DFT results

mercury(II) sulfate [F-43m] by HSE03 → calculated lowest direct band-gap energy E_dir 3.542 eV
TiGeN2O [Cm] by r²SCAN → calculated lowest direct band-gap energy E_dir 2.473 eV
ZrHfPbBaO6 [Pmmm] by HSE06@PBE → calculated lowest direct band-gap energy E_dir 4.958 eV
ordered PbTi0.5Hf0.5O3 [P4/mmm] by PBEsol → calculated lowest direct band-gap energy E_dir 2.154 eV
SnHgS2 [R3m] by PBE → calculated lowest direct band-gap energy E_dir 1.050 eV
ordered Ge0.5Si2.5N4 [Pm], -3% (010) biaxial strain, out-of-plane dimension fixed by HSE06+D3(BJ) → calculated lowest direct band-gap energy E_dir 5.785 eV
ordered Ga0.5Al0.5N [P3m1] by GW (G₀W₀@PBE) → calculated lowest direct band-gap energy E_dir 4.306 eV
ordered Mg0.5Zn0.5SnO3 [R3] by HSE06 → calculated lowest direct band-gap energy E_dir 3.684 eV